{"formula": "Li₃Ho₃ZrS₈", "sg": "R-3m, No. 166", "xc": "r2SCAN shifted to the HSE06 gap", "n_∞": 2.40, "high-frequency dielectric constant": 5.77, "refractive index at 589 nm": 2.56, "optical birefringence (λ → ∞)": 0.151, "double refraction for 589 nm light": 0.196, "threshold energy for direct absorption of 1 per micrometer [eV]": 2.79}
{"formula": "FrAuNpSe₃", "sg": "Cmcm, No. 63", "xc": "r2SCAN+rVV10", "conduction-band effective mass along a [m_0]": 2.2, "electron effective mass along c [m_0]": 5.4}
{"formula": "Zr₂Cu₃AuAl₂", "sg": "P3m1, No. 156", "xc": "r2SCAN meta-GGA", "formation energy [eV per atom]": -0.45}
{"formula": "K2MnCrCl6", "sg": "I4/m", "xc": "r2SCAN+U+rVV10", "total magnetic moment per atom [μB per atom]": 0.00}